First-principles data

1. SC16 gallium(III) arsenide: PBE+D4 calculated HOMO-LUMO gap 0.000 eV
2. InGaAl2Sb4 in P-4m2, #115: DFT-LDA calculated HOMO-LUMO gap 0.130 eV
3. ZrSiS in P4/nmm, Ga substituting for Si, 12.5% Ga: DFT-LDA calculated HOMO-LUMO gap 0.000 eV
4. In4GaAs2Sb3 in Cm, #8: r2SCAN+rVV10 calculated HOMO-LUMO gap 0.000 eV
5. HfSiC2 in R3m, #160, neutral interstitial carbon (C_i), under +2.25% of biaxial strain in the (0001) plane (on the ordered crystal's own axes), 28-atom cell: HSE06@PBE calculated HOMO-LUMO gap 0.704 eV
6. Cd3Hg2Se2Te3 in Cm, #8: DFT (PBEsol) calculated HOMO-LUMO gap 0.000 eV
7. In3GaTe2Se2 in P3m1, #156, substitutional iodine impurity at the tellurium site (I_Te) (next to 3 In), 25% I: optB86b-vdW calculated HOMO-LUMO gap 0.000 eV
8. InGa3Te4 in P3m1, #156, substitutional chlorine impurity at the tellurium site (Cl_Te) (site 4 of 4), under +2% of biaxial strain in the (0001) plane, 6.25% Cl: HSE03 (remark: doubtful: the step to a band edge, which was taken from another method's bands, may not hold here) calculated HOMO-LUMO gap 0.000 eV
9. GeSi5N8 in Pm, #6, neutral nitrogen vacancy (V_N) (site 3 of 8), 42-atom cell: GFN1-xTB (tight binding) calculated HOMO-LUMO gap 0.000 eV
10. MoSSe in P-6m2, Cl substituting for Se (site 1 of 2), 1 in 12: GFN1-xTB (tight binding) (remark: doubtful: it relaxed to a cell whose proportions differ from the given one's by over 8%) calculated HOMO-LUMO gap 0.000 eV
11. Sb4S3SeTe2, neutral tellurium vacancy (V_Te) (6-fold site) in a sheet, 20-atom cell: r2SCAN+D3(BJ) calculated HOMO-LUMO gap 0.000 eV
12. Mo4S5SeTe2 in P3m1, #156, neutral molybdenum vacancy (V_Mo) (site 4 of 4), 36-atom cell: rev-vdW-DF2 calculated HOMO-LUMO gap 0.000 eV
13. lead disulfide (PbS2) in I4/mcm, #140, neutral interstitial sulfur (S_i), 24-atom cell: RPBE calculated HOMO-LUMO gap 0.183 eV
14. Sn6S3SeTe2 in P-1, #2, neutral selenium-on-sulfur antisite (Se_S) (site 2 of 2), 24-atom cell: HSE06 hybrid DFT (remark: doubtful: the step to a band edge, which was taken from another method's bands, may not hold here) calculated HOMO-LUMO gap 0.000 eV
15. β-BiI in C2/m, Si substituting for Bi (3-fold site), 1 in 12: rev-vdW-DF2 calculated HOMO-LUMO gap 0.000 eV
16. HfSnSSe3 in P3m1, #156, neutral hafnium vacancy (V_Hf), 24-atom cell: PBE+D3(BJ) calculated HOMO-LUMO gap 0.000 eV
17. In5As4Sb in I-4, #82, neutral interstitial arsenic (As_i), 30-atom cell: DFT (PBE) calculated HOMO-LUMO gap 0.000 eV
18. InGa2Al2Sb5 in Cm, #8, substitutional tellurium impurity at the antimony site (Te_Sb) (next to 1 Al and 3 In), 1 in 15: DFT-LDA calculated HOMO-LUMO gap 0.000 eV
19. ReSTe in F-43m, #216: TPSS calculated HOMO-LUMO gap 0.103 eV
20. dilithium tetrachlorozincate (Li2ZnCl4) in I4_1/amd, #141, substitutional tellurium impurity at the chlorine site (Te_Cl), 1 in 16: PBE0 calculated HOMO-LUMO gap 0.000 eV
21. In5AlAs2Sb4 in P3m1, S substituting for Sb (site 3 of 4), 1 in 16: PW91 calculated HOMO-LUMO gap 0.000 eV
22. In2AlAsSb2 in P3m1, #156, substitutional magnesium impurity at the indium site (Mg_In) (next to 3 As and 1 Sb), 25% Mg: WC calculated HOMO-LUMO gap 0.000 eV
23. AgInFe4O8 in I-4m2, neutral O vacancy (next to 1 Ag and 3 Fe), 28-atom cell: WC (remark: doubtful: the moment doesn't fit the electron count, so bands are partly filled on this k-mesh) calculated HOMO-LUMO gap 0.000 eV
24. cubic scandium mononitride, substitutional carbon impurity at the nitrogen site (C_N), 1 in 16: HSE06 hybrid DFT calculated HOMO-LUMO gap 0.000 eV
25. W3MoS8 in Pmm2, #25, neutral sulfur-on-tungsten antisite (S_W) (site 1 of 3), 24-atom cell: HSE06@PBE calculated HOMO-LUMO gap 0.633 eV
26. ZnHgSTe in P3m1, #156: DFT (PBEsol) calculated HOMO-LUMO gap 0.000 eV
27. Pb2SSe in R-3m, #166, substitutional antimony impurity at the lead site (Sb_Pb), under +1.5% of biaxial strain in the (0001) plane ({111} on the underlying cubic axes), 1 in 14: DFT (PBEsol) calculated HOMO-LUMO gap 0.000 eV
28. CuPt-ordered InGaAs2, neutral arsenic-on-indium antisite (As_In), 28-atom cell: PBE+D3 calculated HOMO-LUMO gap 0.000 eV
29. AsPS3 in P2_1/c, #14, neutral phosphorus-on-sulfur antisite (P_S) (site 2 of 3), 40-atom cell: B3LYP calculated HOMO-LUMO gap 1.589 eV, total magnetization of the cell 1 μ_B, max. atomic spin moment ms 0.300 μ_B
30. SnSi3Ge4 in Pm: HSE06 hybrid DFT calculated HOMO-LUMO gap 0.166 eV
31. InAl5N6 in P3m1, #156, substitutional germanium impurity at the aluminum site (Ge_Al) (site 1 of 5), 20% Ge: HSE06+D3(BJ) calculated HOMO-LUMO gap 0.000 eV
32. In2Ga2PAs3 in R3m, #160, substitutional mercury impurity at the indium site (Hg_In) (next to 3 As and 1 P), 1 in 8: DFT (PBE) (remark: doubtful: the moment doesn't fit the electron count, so bands are partly filled on this k-mesh) calculated HOMO-LUMO gap 0.000 eV